Crystal; Case; Method; Hirshfeld partial charge on magnesium [e]; Hirshfeld charge on each isopropoxo ligand [e]; Hirshfeld ρs(Mg); Hirshfeld spin population on each isopropoxo ligand
gaseous Mg(OiPr)2⁻; doublet, anion of: diisopropoxomagnesium; ωB97X-D3(BJ); 0.09; -0.55; 0.92; 0.04